Computed values

According to rev-vdW-DF2//r2SCAN+rVV10, the reaction N-H* + Ta(NtBu)(NMe2)3 → N-Ta(NHtBu)(NMe2)3* (Ta(NtBu)(NMe2)3 = (tert-butylimido)tris(dimethylamido)tantalum) on a-Si<sub>3</sub>N<sub>4</sub> slab terminated by NH<sub>2</sub> (4.3 nm⁻²) and NH (4.3 nm⁻²) (1.16 nm² cell) (remark: not checked against measurements; its edge-sharing tetrahedra may be unusually reactive; one patch of a glass that a learned potential made; the slab has a lower form) has an energy change of reaction from isolated reactants to adsorbed products of -1.17 eV.

At the ωB97M-V/SMD//B3LYP-D4 level, acid attack by H<sub>3</sub>O⁺ on the phosphosilicate glass (PSG) model cluster Si(OH)<sub>3</sub>-OPO(OH)<sub>2</sub> in water with hydrolysis of the Si–O bond (3 further explicit waters, etchant at 1 mol/L, associative path) (remark: this method missed its lab check; the change with temperature is unreliable; probably too high, as the hydronium must stay beside the bond) shows a Gibbs free energy of activation ΔG‡ at 80 °C for the greatest climb from the reactants or any previously reached minimum of 72.2 kJ mol⁻¹, a common logarithm of the transition-state theory (TST) rate per bond per second in 1 molar etchant at 80 °C of 2.2, a Gibbs free energy of activation ΔG‡ at 160 °C for the greatest climb from the reactants or any previously reached minimum of 91.1 kJ mol⁻¹ and a common logarithm of the transition-state theory (TST) rate per bond per second in 1 molar etchant at 160 °C of 2.0.

At the r2SCAN+rVV10 level, the reaction OH* + aniline → NHPh* + H2O (surface group's replacement) on hydroxylated wurtzite ZnO(0001), with 5.6 bridging OH per nm² (1.08 nm² cell) (remark: not checked against measurements; the polar slab has an unscreened field) shows an energy of reaction from isolated reactants to isolated products, at the best site identified of -0.15 eV.

At the optB88-vdW//rev-vdW-DF2 level, the splitting of an adsorbed H<sub>2</sub> molecule into 2 H adatoms on I-precovered Ir(111), I coverage 6.8 nm⁻² (1.03 nm² cell) (remark: the same calculation in rev-vdW-DF2 missed its lab check on clean surfaces' barriers; an adsorbed state may be short-lived; getting through the layer probably has a higher barrier; no saddle was found on the path) shows a maximum energy along the proposed reaction path, relative to the adsorbed reactant of 0.31 eV.